clean β-Si3N4(0001) surface, surface Si atom (bonded to 3 N, and to N of the adsorbate; 0.2 Å below the adsorbate-free surface's top heavy atom; Si-N 1.72 to 1.77 Å, Si-adsorbate N 1.84 Å) beside intact adsorbed Sn(NMe2)4, coverage 0.67 per nm²
functional: PBEsol ΔSCF on r2SCAN+rVV10 geometries
remark: its lab check passed, but had no case like this; the surface is metastable, as it has a lower form
BE(Si 2p3/2) relative to E_vac of the surface prior to adsorption (single-line experimental calibration): 107.42 eV
Si 2p3/2 relative binding energy (substrate line set to zero): 0.69 eV